According to PBEsol (partly with r²SCAN force constants) + T-matrix and Boltzmann transport, Mg at the Al position (MgAl) in α-Al2O3 (charge -1, no free-carrier scattering, 1e20 defects/cm³) (remark: the same calculation in r2SCAN missed its lab check on dopants that give free carriers; the defect's scattering is probably a little low) has a mean phonon-defect scattering rate from the force-constant change alone (2 THz) of 0.048 ns⁻¹, a mean phonon-defect scattering rate from the force-constant change alone (3 THz) of 0.25 ns⁻¹, a mean phonon-defect scattering rate from the force-constant change alone (4 THz) of 0.91 ns⁻¹, a mean phonon-defect scattering rate from the force-constant change alone (6 THz) of 8.4 ns⁻¹, a mean phonon-defect scattering rate from the force-constant change alone (8 THz) of 31 ns⁻¹ and a mean phonon-defect scattering rate from the force-constant change alone (12 THz) of 68 ns⁻¹. At the HSE06 (partly with r²SCAN force constants) + T-matrix and Boltzmann transport level, a Cl interstitial defect (Cl_i) in diamond (C) (charge -1, no free-carrier scattering, 1e20 defects/cm³) (remark: the same calculation in r2SCAN missed its lab check on dopants that give free carriers; from a small supercell, whose images affect the defect strongly) shows a mean phonon-defect scattering rate from the force-constant change alone (4 THz) of 0.13 ns⁻¹, a mean phonon-defect scattering rate from the force-constant change alone (6 THz) of 0.70 ns⁻¹, a mean phonon-defect scattering rate from the force-constant change alone (8 THz) of 2.6 ns⁻¹, a mean phonon-defect scattering rate from the force-constant change alone (12 THz) of 79 ns⁻¹, a mean phonon-defect scattering rate from the force-constant change alone (16 THz) of 100 ns⁻¹ and a mean phonon-defect scattering rate from the force-constant change alone (24 THz) of 140 ns⁻¹. At the r²SCAN + T-matrix and Boltzmann transport level, a Cr interstitial defect (Cr_i) in diamond cubic Si (charge +1, 5 unpaired electrons, no free-carrier scattering, 1e20 defects/cm³) (remark: this method missed its lab check on dopants that give free carriers; leaves out scattering by the defect's spin or reorientation) shows a mean phonon-defect scattering rate from the force-constant change alone (1 THz) of 0.0025 ns⁻¹, a mean phonon-defect scattering rate from the force-constant change alone (1.5 THz) of 0.012 ns⁻¹, a mean phonon-defect scattering rate from the force-constant change alone (2 THz) of 0.040 ns⁻¹, a mean phonon-defect scattering rate from the force-constant change alone (3 THz) of 0.54 ns⁻¹, a mean phonon-defect scattering rate from the force-constant change alone (4 THz) of 13 ns⁻¹ and a mean phonon-defect scattering rate from the force-constant change alone (6 THz) of 40 ns⁻¹. According to PBEsol (partly with r²SCAN force constants) + T-matrix and Boltzmann transport, Si at the N position (SiN) in BN [F-43m] (charge -1, no free-carrier scattering, 1e20 defects/cm³) (remark: the same calculation in r2SCAN missed its lab check on dopants that give free carriers; the defect's scattering is probably a little low) has a mean phonon-defect scattering rate from the force-constant change alone (3 THz) of 0.051 ns⁻¹, a mean phonon-defect scattering rate from the force-constant change alone (4 THz) of 0.17 ns⁻¹, a mean phonon-defect scattering rate from the force-constant change alone (6 THz) of 0.94 ns⁻¹, a mean phonon-defect scattering rate from the force-constant change alone (8 THz) of 3.5 ns⁻¹, a mean phonon-defect scattering rate from the force-constant change alone (12 THz) of 31 ns⁻¹ and a mean phonon-defect scattering rate from the force-constant change alone (16 THz) of 120 ns⁻¹.